Computed values

crystal, space group, functional, formation energy per atom [eV atom⁻¹]
rhombohedral In5N3As2, "R-3m, rhombohedral", PET-OMat-S (machine-learned potential), 0.28